{"compound": "Si", "system": "complex formed by interstitial O and Al on a lattice site, global-minimum configuration found for each charge state", "method": "DD-r²SCAN", "ε(1-/1+) − E_v [eV]": 0.17, "dε(+1/-1)/dP, referenced to the VBM [meV/GPa]": 23, "pressure coefficient of the (+1/-1) transition level relative to the conduction band, as depth below the CBM [meV/GPa]": -40}
{"compound": "bare Mo(110) slab", "system": "reaction Ru(tmm)(CO)3 → Ru(tmm)(CO)2* + CO* (Ru(tmm)(CO)3 = tricarbonyl(trimethylenemethane)ruthenium) at a full inhibitor layer of 3-hexyne (bound by hexyne → C6H9* + ½ H2; 3.3 per nm²), 10 Pa gas pressure, 1.54 nm² cell", "method": "transition-state theory on r²SCAN+rVV10", "remark": "not checked against measurements; from a constrained structure, not a true saddle; with estimated vibrations", "Arrhenius activation energy at 250 °C, relative to the adsorbed state [eV]": 1.66, "log10(A / s⁻¹) for the reaction from the adsorbed state at 250 °C": 10.8, "log10 of the rate constant from the adsorbed state in s⁻¹ at 250 °C": -5.1, "common logarithm of the rate coefficient for the reverse process (per second) at 250 °C": -5.3, "lg of the reactive collision probability at the surface at 250 °C": -18.9}
{"compound": "gaseous SiMe2(OEt)⁻", "system": "singlet, anion of: ethoxodimethylsilicon", "method": "ωB97X-D3(BJ)", "shortest centre–ligand Si–C bond distance [Å]": 1.936, "maximum centre-to-ligand Si–C distance [Å]": 1.947, "d(Si–O) [Å]": 1.759, "θ_C-Si-C [°]": 97, "C-Si-O bond angle (min.) [°]": 96, "θ_max(C–Si–O) [°]": 99}
{"compound": "O vacancy in amorphous HfO2 stack with Ru(0001) electrodes", "system": "2.3 Å from the outermost atomic plane of the electrode at interface 2, coordinated by 3 Hf and 1 Ru, 10.5×10¹³ cm⁻²", "method": "LAK", "remark": "one site in one model; the defect moves or rebonds away from this site; includes another atom's leaving its site", "defect-induced gain in Bader electrons of the electrode": 0.98}
{"compound": "Al0.75Sc0.25N with dual cation substitution by Ca (4.17%) and Zr (4.17%) in the layered-hexagonal (h-BN-type) phase, layers held planar", "system": "cell and ions relaxed to zero stress, single Al32Sc12Zr2Ca2N48 SQS cell", "method": "r²SCAN+rVV10", "remark": "not checked against measurements", "unit-cell edge length a [Å]": 3.444, "c-axis lattice parameter [Å]": 4.312}
{"compound": "C40 TaSi2(0001) / 7 atomic planes of N-terminated rock-salt TiN(111) / C40 TaSi2(0001) junction", "system": "bottom/middle/top, surface cell ratio 3:7:3, ε_max = 3%, in-plane rotation of close-packed rows between adjacent crystals 17° (lower interface), 17° (upper interface)", "method": "GGA-PBEsol", "remark": "the same calculation in r2SCAN missed its lab check; an idealized interface", "work of adhesion at the upper TiN/TaSi2 interface [J/m²]": 3.40}
{"compound": "SiMe3(NHSiMe3) adsorbed on β-Si3N4(0001) with 6.0 OH and 6.0 NH per nm²", "system": "undissociated, 0.67 molecules/nm²", "method": "rev-vdW-DF2//r²SCAN+rVV10", "remark": "not checked against measurements; the surface is metastable, as it has a lower form", "adsorption energy, defined as E(adsorbate/surface) − E(surface) − E(free adsorbate) [eV]": -0.77}
{"compound": "bare Pt(111) slab", "system": "MoCl5 adsorbed on a full inhibitor layer of aniline (bound by aniline → aniline*; 1.8 per nm²), less one molecule per cell,, simulation cell cross-section 1.67 nm²", "method": "transition-state theory on rev-vdW-DF2//r²SCAN+rVV10", "remark": "not checked against measurements; with estimated vibrations", "molecular desorption activation energy from the local Arrhenius slope at 400 °C [eV]": 2.88, "log10(k_des/s⁻¹) for molecular desorption at 250 °C": -9.6, "log10(k_des/s⁻¹) for molecular desorption at 400 °C": -3.4, "log10(k_des/s⁻¹) for molecular desorption at 550 °C": 0.5}
{"compound": "a-SiO2", "system": "one Cl2 molecule, at the bottleneck of one simulation cell, within a ring of 7 Si and 7 O, centered 2.2 Å from the nearest atom of the unperturbed glass, shortest contact Cl···O 2.79 Å", "method": "r²SCAN+rVV10", "remark": "not checked against measurements; a learned potential made the glass", "permeation barrier (highest point on the lowest-barrier path through the glass, relative to the free gas) [eV]": 1.47, "diffusion barrier (highest point on the lowest-barrier path through the glass, relative to the lowest-energy site) [eV]": 1.83, "ΔE_ZPE for the barrier to permeation [eV]": 0.05}
{"compound": "L21 GaPd2Sc", "system": "after r2SCAN structural relaxation", "method": "LAK", "remark": "the lattice has imaginary phonons at 295 K in one or more functionals", "ballistic-limit conductance per cross-sectional area, current crossing the (001) plane [×10¹⁵ S/m²]": 0.721, "ballistic-limit conductance per cross-sectional area, current crossing the (110) plane [×10¹⁵ S/m²]": 0.793, "ballistic-limit conductance per cross-sectional area, current crossing the (111) plane [×10¹⁵ S/m²]": 0.848}
{"compound": "an isolated pair of neutral Cu and As atoms", "system": "lowest electronic state found, head-on collision, by centre-of-mass energy", "method": "scalar-relativistic PBE0", "remark": "not checked against measurements", "minimum interatomic separation R_min in a collision at 1000 eV [Å]": 0.568, "minimum interatomic separation R_min in a collision at 3000 eV [Å]": 0.396}
{"compound": "OH-terminated amorphous Ta2O5 (4.7 OH nm⁻²)", "system": "reaction C2H5O* → C2H4 + O* + H* at a full inhibitor layer of ethanol (bound by EtOH + OH* → C2H5O* + H2O; 4.7 per nm²), simulation cell cross-section 1.27 nm²", "method": "transition-state theory on optB88-vdW//r²SCAN+rVV10", "remark": "r2SCAN+rVV10 missed its lab check on layers' densities and losses; one patch of a glass that a learned potential made; the loss may only thin the layer; the slab has a lower form", "log10 of the net rate per site in s⁻¹ at 150 °C, ignoring competing reactions": -9.1, "log10 of the net rate per site in s⁻¹ at 250 °C, ignoring competing reactions": -4.9, "log10 of the net rate per site in s⁻¹ at 350 °C, ignoring competing reactions": -2.1, "log10 of the net rate per site in s⁻¹ at 450 °C, ignoring competing reactions": 0.0}
{"compound": "isolated neutral Y–Zr atom pair", "system": "lowest state found, referenced to the free atoms", "method": "scalar-relativistic PBE0", "remark": "not checked against measurements", "interaction energy at a separation of 0.3 Å [eV]": 9651.9, "interaction energy at a separation of 0.35 Å [eV]": 6456.6, "interaction energy at a separation of 0.4 Å [eV]": 4552.4, "interaction energy at a separation of 0.45 Å [eV]": 3295.7, "interaction energy at a separation of 0.5 Å [eV]": 2351.7, "interaction energy at a separation of 0.6 Å [eV]": 1287.3}
{"compound": "fluorite-type CoSi2", "space_group": "Fm-3m", "system": "Nb–vacancy pair moving on the Co sublattice, path: the lowest for long-range travel", "method": "r²SCAN", "remark": "not checked against measurements", "migration energy ΔE_m [eV]": 2.59}
{"compound": "gas-phase reaction AsH2(vinyl) → AsH3 + C2H2", "method": "ωB97M-V//PBE0-D3(BJ)", "remark": "not checked against measurements", "reaction enthalpy at 298 K [kJ mol⁻¹]": 144.9, "reaction Gibbs free energy at 298 K and 1 bar [kJ mol⁻¹]": 106, "reaction Gibbs free energy at 500 K and 1 bar [kJ mol⁻¹]": 80, "reaction Gibbs free energy at 700 K and 1 bar [kJ mol⁻¹]": 53}
{"compound": "isolated neutral Cu–Sb atom pair", "system": "b = 0 trajectory on the lowest electronic state found, as a function of relative translational energy", "method": "scalar-relativistic CCSD(T)", "remark": "not checked against measurements", "minimum interatomic separation R_min in a collision at 1 eV [Å]": 1.862, "minimum interatomic separation R_min in a collision at 3 eV [Å]": 1.761, "minimum interatomic separation R_min in a collision at 10 eV [Å]": 1.576, "minimum interatomic separation R_min in a collision at 30 eV [Å]": 1.357, "minimum interatomic separation R_min in a collision at 100 eV [Å]": 1.101, "minimum interatomic separation R_min in a collision at 300 eV [Å]": 0.872}
{"compound": "HF attack on a Si(OSiH3)(OH)2-OSiH3 cluster representing SiO2 with Si–O bond rupture in aqueous medium", "system": "no further explicit waters, etchant at 1 mol/L, associative path", "method": "DLPNO-CCSD(T)/CBS//B3LYP-D4 plus ωB97M-V/SMD solvation", "remark": "this method missed its lab check", "G(reactant complex) − G(separated reactants) at 25 °C [kJ mol⁻¹]": 11.7, "Gibbs free energy difference ΔG at 25 °C of transition state 1 (Si-F formation accompanied by H transfer) with respect to the sum of the isolated reactants [kJ mol⁻¹]": 110.8, "free energy of the adduct intermediate relative to the isolated reactants at 25 °C [kJ mol⁻¹]": 14.6, "ΔG(separated reactants → TS2) for Si–O bond cleavage with transfer of hydrogen at 25 °C [kJ mol⁻¹]": 107.2, "ΔG_PC relative to isolated reactants (T = 25 °C) [kJ mol⁻¹]": -0.8}
{"compound": "Ru self-diffusion along the Σ13 (31-40)[0001] symmetric tilt grain boundary in hcp Ru", "method": "GGA-PBEsol", "remark": "the same calculation in r2SCAN missed its lab check; may depend on the cell's width", "activation energy difference relative to bulk diffusion, along the easiest direction [eV]": -2.89}
{"compound": "F interstitial in amorphous In-Ga-O (In:Ga = 2:1)", "system": "fluoride site at q = -1, bond lengths F–Ga 2.11 Å, F–In 2.16 and 2.22 Å, Fermi level at the CBM, relative to ½F2", "method": "DD-PBE0", "remark": "a learned potential made the glass; not checked against measurements; one site in one model", "ΔE_f (charge -1) [eV]": -2.92}
{"compound": "gas-phase reaction Ta(NEt)H3 → Ta(NEt)H2 + H", "method": "ωB97M(2)//PBE0-D3(BJ)", "remark": "not checked against measurements", "bond dissociation energy at 298 K (as an enthalpy) [kJ mol⁻¹]": 337.7}
{"compound": "a shorted capacitor of tetragonal (P4mm) PbTiO3 (001) between Pd(001) electrodes", "system": "16 cation planes thick, ending in TiO2 below and PbO above, fcc Pd strained to fit the film, abrupt single-domain model, polarized away from the top interface, planes counted from the interface that the polarization points away from", "method": "r²SCAN+rVV10", "remark": "not checked against measurements", "layer-averaged cation Bader charge (cation layer 1) [e]": 1.36, "layer-averaged cation Bader charge (cation layer 2) [e]": 2.31, "layer-averaged cation Bader charge (cation layer 3) [e]": 1.44, "layer-averaged cation Bader charge (cation layer 4) [e]": 2.32, "layer-averaged cation Bader charge (cation layer 5) [e]": 1.44, "layer-averaged cation Bader charge (cation layer 6) [e]": 2.32}
{"compound": "the third intermediate in the aqueous cleavage of the Si-N bond of Si(OSiH3)(NH2)2-NHSiH3 (a cluster model of silicon oxynitride) by HF2⁻", "system": "3 further explicit waters, etchant at 1 mol/L, associative path; at this point: adduct", "method": "B3LYP-D4/C-PCM", "distance between the central Si and the leaving N [Å]": 2.022, "new Si–F bond length [Å]": 1.718, "angle between the newly formed bond and the leaving-group bond [°]": 178}
{"compound": "BaTiO3 crystallized in a perovskite lattice", "system": "(110) film clamped to the lattice of SrRuO3, space group Amm2, pseudocubic axes a ≤ b", "method": "r²SCAN+rVV10", "remark": "this method missed its lab check; the cell is polar, so this may be a frozen ferroelectric's response; r2SCAN+rVV10 missed a lab check of how strain shifts anatase's soft mode", "soft-mode frequency along the a axis [cm-1]": 204, "soft-mode wavenumber along b [cm-1]": 204, "ω_soft (E ∥ c) [cm-1]": 131, "soft-mode fraction of the ionic dielectric constant along a": 0.11, "soft-mode dielectric strength normalised to the sum over all polar phonons (E ∥ b)": 0.11, "fractional soft-mode contribution to ε_ion along c": 0.97}
{"compound": "amorphous InGaZnO4", "system": "Zn atom (bonded to 4 O; 3.99 Å from the defect) at interstitial H (charge -1; as a hydroxyl; nearest metals Zn at 2.4 Å, Ga at 2.4 Å, Zn at 2.5 Å, In at 2.7 Å and In at 2.8 Å)", "method": "r²SCAN", "remark": "such values missed their lab check; a learned potential made the glass; metals trap two of the electrons, and in HSE06 such forms are almost never as stable as charge +1", "C_Q (e²qQ/h) of ⁶⁷Zn [MHz]": 11.9, "asymmetry parameter of the nuclear quadrupole interaction": 0.34}